Within r2SCAN ΔSCF on r2SCAN+rVV10 geometries, a surface Ti atom (bonded to 8 Si, and to C of the adsorbate; level with the adsorbate-free surface's top heavy atom) beside intact adsorbed W(CO)6 on bare TiSi2 (001) substrate (C54 phase) (θ = 0.64 nm⁻²) (remark: its lab check passed, but had no case like this; the thin slab distorts; the surface is metastable, as it has a lower form; at best metastable, as a reacted form is lower) is found to have a ΔBE(Ti 2p3/2) vs. the substrate peak of 0.52 eV, a Ti 2p3/2 XPS shift due to initial-state effects, measured from the substrate's own peak of 0.82 eV and a relaxation contribution to the Ti 2p3/2 chemical shift with respect to the substrate peak of -0.30 eV.
Within HSE06 ΔSCF on r2SCAN+rVV10 geometries, a Ti atom (bonded to 4 N, and to O of the surface) of intact adsorbed Ti(NMe2)4 on amorphous InGaZnO4 surface with OH at an areal density of 6.9 nm⁻² (θ = 0.86 nm⁻²) (remark: not checked against measurements; one small patch, and a learned potential made the glass; the surface is metastable, as it has a lower form; less sure for a transition metal in a compound) is found to have a core-level Ti 2p3/2 binding-energy shift (relative to Ti bonded to 4 N in gaseous Ti(NMe2)4) of 0.19 eV.
A surface Ti atom (bonded to 5 N, and to O of the adsorbate; level with the adsorbate-free surface's top heavy atom; one of 3 alike) beside reacted MeSO3H (split into CH3O2S (on Ti) and OH (on Ti)) on bare TiN(100) surface (θ = 0.86 nm⁻²) was studied in RPBE ΔSCF on r2SCAN+rVV10 geometries (remark: its lab check passed, but had no case like this; other products may be lower), where its ΔBE(Ti 2p3/2) vs. the substrate peak equals 0.36 eV.
A surface Ti atom (bonded to 5 O, and to N of the adsorbate; 0.9 Å below the adsorbate-free surface's top heavy atom) beside the adsorbed product of the step SiMe3(NMe2) → SiMe3* + NMe2* on bare r-TiO2(110) (rutile phase) (θ = 0.87 nm⁻²) was studied in HSE06 ΔSCF on r2SCAN+rVV10 geometries (remark: its lab check passed, but had no case like this; the product may have lower forms; less sure for a transition metal in a compound), where its ΔBE(Ti 2p3/2) vs. the substrate peak equals -0.80 eV.
A Ti atom (bonded to 4 Cl, and to Rh of the surface) of intact adsorbed TiCl4 on bare Rh(111) (coverage 1.01 per nm²) was studied in RPBE ΔSCF on r2SCAN+rVV10 geometries (remark: not checked against measurements; less sure for a transition metal in a compound), where its Ti 2p3/2 chemical shift from titanium bonded to 4 Cl in the free TiCl4 molecule, vacuum-referenced by adding the adsorbate-free surface's work function equals -4.80 eV.
Within PBEsol ΔSCF on r2SCAN+rVV10 geometries, a Ti atom (in C8H25N4Ti, which has no bond to the surface; bonded to 4 N) of reacted Ti(NMe2)4 (turned into C8H25N4Ti (with H from the slab, with no bond to the surface)) on Ru(0001) slab with H adatoms in threefold fcc sites at full monolayer coverage (θ = 0.99 nm⁻²) (remark: not checked against measurements; other products may be lower; a charge-transfer final state, so the main line may lie higher; less sure for a transition metal in a compound) is found to have a core-level Ti 2p3/2 binding-energy shift (relative to Ti bonded to 4 N in gaseous Ti(NMe2)4, after adding the adsorbate-free surface's work function) of 0.18 eV.
A Ti atom (in C6H18N3Ti; bonded to 3 N, and to 2 Mo of the surface) of the adsorbed product of the step Ti(NMe2)4 → Ti(NMe2)3* + NMe2* on bare Mo(110) (coverage 0.89 per nm²) was studied in RPBE ΔSCF on r2SCAN+rVV10 geometries (remark: not checked against measurements; the product may have lower forms; less sure for a transition metal in a compound), where its core-level Ti 2p3/2 binding-energy shift (relative to Ti bonded to 4 N in gaseous Ti(NMe2)4, after adding the adsorbate-free surface's work function) equals -1.56 eV.